DFT results

crystal, case, method, remark, free-surface segregation energy from a substitutional site in bulk RuAl (negative if bound) (solute on the RuAl fracture surface) [eV]
Si replacing Al at the coincidence heterointerface of RuAl(110) and the N-terminated (111) face of TiN, "area per solute 1.64 nm², supercell with 13:21 surface cells, rotation angle 11.3°, in-plane strains in TiN of 1.7% and -1.2%", r2SCAN meta-GGA, "not checked against measurements; an idealized interface, with no sites tried inside the TiN; the host has moments that may be an artifact", -0.10
Cl substituting for Ru at the metastable form of the coincidence interface of RuAl(110) with O-terminated α-quartz SiO2(0001), "area per solute 1.26 nm², supercell with 10:6 surface cells, rotation angle 0°, in-plane strains in SiO₂ of 1.1% and -1%", r2SCAN meta-GGA, "not checked against measurements; an idealized interface, with no sites tried inside the SiO2; the partner has distorted; the clean interface may be only metastable; a lower, rearranged form isn't counted; the host has moments that may be an artifact; the interface was relaxed in a higher electronic state; the conductor would break within itself first; the fracture surfaces are metastable; the bare oxygen-rich face may have a lower form", -5.45
Si substituting for Ru at the coincidence interface of RuAl(110) with Si-terminated 3C-SiC(111), "area per solute 1.64 nm², supercell with 13:20 surface cells, rotation angle 16.1°, in-plane strains in SiC of 0.8% and -1.3%", r2SCAN meta-GGA, "not checked against measurements; an idealized interface, with no sites tried inside the SiC; the host has moments that may be an artifact", -1.54